DFT results

r²SCAN+rVV10 predicts that an anti-B-sesquioxide-type Mg3N2(001) slab (thickness t = 10.6 Å) has a calculated band gap of 0.00 eV. When bulk Mg3N2 (anti-bixbyite, Ia-3) is measured, the band gap is 2.8 eV.
PBEsol gives Al4PAsSb2 in Cm (remark: doubtful) a mean electronic relative permittivity of 10.75 and a long-wavelength refractive index (mean over directions) of 3.278.